{"formula": "hydroxylated (101) face of α-cristobalite SiO₂ with 4.9 OH nm⁻² present as single silanols", "case": "band of the Si-O stretch of OH bonded to Si (mixed with the motion of the slab's own bonds; 2 modes per cell) at the reacting site after the step O-HfI3* + H2O → O-HfI2(OH)* + HI (earlier: HfI4 binds at O-H and loses I as HI), cell area 1.6 nm²", "xc": "r2SCAN+rVV10", "remark": "the product may have lower forms", "mean length of the stretching bonds [Å]": 1.618, "Cartesian force constant between the bond's two atoms (along the bond) [eV/Å²]": 28.0, "share of the named motion in the band [%]": 72}